Calculated properties

Crystal  Symmetry  Case  Theory  Workfunction [eV]  lab value
(110) rock-salt TiC surface  Fm-3m  thickness t = 12.3 Å  vdW-DF2  4.00  work function = 3.7 eV ((110) face)